Computed values

| Compound | Symmetry | System | Theory | Remark | Result |
|---|---|---|---|---|---|
| BaAg5 | P6/mmm | (11-20) top surface, current in that plane and perpendicular to [0001], single crystal with fully diffuse surfaces | r2SCAN + a Boltzmann size-effect model | not checked against measurements; its bulk resistivity comes from a calculation that missed its lab check | square-wire resistivity at 295 K (5 nm wide) 90.1 μΩ cm; square-wire resistivity at 295 K (10 nm wide) 63.0 μΩ cm; square-wire resistivity at 295 K (20 nm wide) 49.7 μΩ cm |
| D022 niobium trialuminide | - | D0_22 phase, single-crystalline, specularity parameter p = 0, average over crystal orientations | r2SCAN + a Boltzmann size-effect model | not checked against measurements; its bulk resistivity comes from a calculation that missed its lab check | square-wire resistivity at 295 K (5 nm wide) 193 μΩ cm; square-wire resistivity at 295 K (10 nm wide) 112 μΩ cm; square-wire resistivity at 295 K (20 nm wide) 69.0 μΩ cm; square-wire resistivity at 295 K (50 nm wide) 41.7 μΩ cm |
| tetragonal ScCu2Si2 | I4/mmm | (101) single crystal, transport along [010], fully diffuse surface scattering (p = 0) | r2SCAN + a Boltzmann size-effect model | not checked against measurements; its bulk resistivity comes from a calculation that missed its lab check | square-wire resistivity at 295 K (5 nm wide) 48.4 μΩ cm; square-wire resistivity at 295 K (10 nm wide) 28.9 μΩ cm; square-wire resistivity at 295 K (20 nm wide) 18.8 μΩ cm |
| hexagonal LiIr | P-6m2 | single-crystalline, (11-20) top surface, in-plane current with I ⟂ [0001], specularity parameter p = 0 at all surfaces | r2SCAN + a Boltzmann size-effect model | not checked against measurements; its bulk resistivity comes from a calculation that missed its lab check | square-wire resistivity at 295 K (5 nm wide) 13.7 μΩ cm; square-wire resistivity at 295 K (10 nm wide) 9.93 μΩ cm; square-wire resistivity at 295 K (20 nm wide) 8.05 μΩ cm |
| orthorhombic Ni5Al3 | Cmmm | top-surface normal (111), J in the surface plane, J ⊥ [1-10], single crystal, p = 0, b > a setting | r2SCAN + a Boltzmann size-effect model | not checked against measurements; its bulk resistivity comes from a calculation that missed its lab check | square-wire resistivity at 295 K (5 nm wide) 39.0 μΩ cm; square-wire resistivity at 295 K (10 nm wide) 25.8 μΩ cm; square-wire resistivity at 295 K (20 nm wide) 19.1 μΩ cm |
| orthorhombic Ni3Sn | Pmmn | (101)-oriented top face, current direction [010], single-crystalline, specularity p = 0, a axis shorter than b | r2SCAN + a Boltzmann size-effect model | not checked against measurements; its bulk resistivity comes from a calculation that missed its lab check | square-wire resistivity at 295 K (5 nm wide) 40.8 μΩ cm; square-wire resistivity at 295 K (10 nm wide) 25.0 μΩ cm; square-wire resistivity at 295 K (20 nm wide) 17.0 μΩ cm |
| hexagonal molybdenum phosphide (MoP) | P-6m2 | single-crystalline, (11-20) top surface, in-plane current with I ⟂ [0001], specularity parameter p = 0 at all surfaces | r2SCAN + a Boltzmann size-effect model | not checked against measurements; its bulk resistivity comes from a calculation that missed its lab check | square-wire resistivity at 295 K (5 nm wide) 38.0 μΩ cm; square-wire resistivity at 295 K (10 nm wide) 24.9 μΩ cm; square-wire resistivity at 295 K (20 nm wide) 18.3 μΩ cm |
| hexagonal Laves phase LuOs2 | - | (10-10) single crystal, transport along [-12-10], fully diffuse surface scattering (p = 0) | r2SCAN + a Boltzmann size-effect model | not checked against measurements; its bulk resistivity comes from a calculation that missed its lab check; the mean free path is too short for Boltzmann transport to be reliable | square-wire resistivity at 295 K (5 nm wide) 146 μΩ cm; square-wire resistivity at 295 K (10 nm wide) 131 μΩ cm; square-wire resistivity at 295 K (20 nm wide) 123 μΩ cm |
| L10 PtZn | - | (111) single crystal, transport along [1-10], fully diffuse surface scattering (p = 0) | r2SCAN + a Boltzmann size-effect model | not checked against measurements; its bulk resistivity comes from a calculation that missed its lab check | square-wire resistivity at 295 K (5 nm wide) 30.9 μΩ cm; square-wire resistivity at 295 K (10 nm wide) 17.3 μΩ cm; square-wire resistivity at 295 K (20 nm wide) 10.4 μΩ cm |
| θ-CuGa2 | - | (101) single crystal, transport along [010], fully diffuse surface scattering (p = 0) | r2SCAN + a Boltzmann size-effect model | not checked against measurements; its bulk resistivity comes from a calculation that missed its lab check | square-wire resistivity at 295 K (5 nm wide) 18.0 μΩ cm; square-wire resistivity at 295 K (10 nm wide) 12.3 μΩ cm; square-wire resistivity at 295 K (20 nm wide) 9.32 μΩ cm |
| cubic HfRh3 | Pm-3m | no grain boundaries, completely diffuse surface scattering, orientation average | r2SCAN + a Boltzmann size-effect model | not checked against measurements; its bulk resistivity comes from a calculation that missed its lab check | square-wire resistivity at 295 K (5 nm wide) 26.6 μΩ cm; square-wire resistivity at 295 K (10 nm wide) 18.8 μΩ cm; square-wire resistivity at 295 K (20 nm wide) 14.9 μΩ cm; square-wire resistivity at 295 K (50 nm wide) 12.5 μΩ cm |
| half-Heusler MgNiSb | F-43m | no grain boundaries, completely diffuse surface scattering, orientation average | r2SCAN + SOC + a Boltzmann size-effect model | not checked against measurements; its bulk resistivity comes from a calculation that missed its lab check | square-wire resistivity at 295 K (5 nm wide) 30.2 μΩ cm; square-wire resistivity at 295 K (10 nm wide) 19.5 μΩ cm; square-wire resistivity at 295 K (20 nm wide) 14.1 μΩ cm; square-wire resistivity at 295 K (50 nm wide) 10.8 μΩ cm |